When the ligand-exchange equilibrium [Sn(C<sub>2</sub>H<sub>3</sub>O<sub>2</sub>)(OH)<sub>3</sub>(H<sub>2</sub>O)<sub>2</sub>] + C<sub>2</sub>H<sub>4</sub>O<sub>2</sub> ⇌ [Sn(C<sub>2</sub>H<sub>3</sub>O<sub>2</sub>)<sub>2</sub>(OH)<sub>2</sub>(H<sub>2</sub>O)<sub>2</sub>] + H<sub>2</sub>O in water (ligand, in any protonation state: acetate) is calculated with PBE0-D3(BJ)/SMD//B3LYP-D4 with 12 explicit outer waters (remark: not checked against measurements, and ωB97M-V/SMD's mean absolute error on binding constants is 2.5 log units), the log10 of the equilibrium constant at 25 °C is 0.3.